According to DFT (r2SCAN), Li2Ga [Cmcm, No. 63] has a mean interband ε2 from 800 to 2500 nm of 9.3.
According to hybrid DFT (HSE06), TaVF6 [R-3m, No. 166] has a theoretical least direct gap of 2.30 eV.
At the DFT (r2SCAN) level, YSc2HfN4 [P2/m, No. 10] shows a unscreened plasma energy of free electrons of 5.00 eV, a least unscreened plasma energy over polarisations of 4.88 eV, a lowest plasmon of 1.82 eV, a width of clear window above plasmon of 0.81 eV, a sunlight absorbed by an opaque piece of 49 % and a daylight through a 10 nm film of 94 %.
At the DFT (r2SCAN) level, Pd7ZnSb2 [I4/mmm, No. 139] shows an electrons per atom (filled shells, Pd 4d) of 9.4, a band centre from the Fermi level (filled shells, Pd 4d) of -2.92 eV, an electrons per atom (filled shells, Zn 3d) of 10, a band centre from the Fermi level (filled shells, Zn 3d) of -6.89 eV, an electrons per atom (filled shells, Sb 5s) of 1.6 and a band centre from the Fermi level (filled shells, Sb 5s) of -10.16 eV.
At the DFT (r2SCAN) level, Ag2PSe4 [Cmcm, No. 63] shows a field gradient Vzz (Ag) of -5.17 ×10²¹ V/m², a field gradient's asymmetry (Ag) of 0.38, a field gradient Vzz (P) of -2.22 ×10²¹ V/m² and a field gradient's asymmetry (P) of 0.56.
At the r²SCAN+U level, BaHgNiF6 [P-31c, No. 163] shows a net magnetic moment of 0.22 μB/atom.
According to DFT (r2SCAN), CaMn2Bi2 [P21/m, No. 11] has an electron mass (at 16° from the normal to the ab plane) of 0.46 m_e, an electron mass (along b) of 1.4 m_e and an electron mass (at 16° from a) of 3.3 m_e.
At the r²SCAN+U level, UMoO5 [Pcca, No. 54] shows an electrons per atom (filled shells, O 2p) of 4.7 and a band centre from the valence band top (filled shells, O 2p) of -3.70 eV.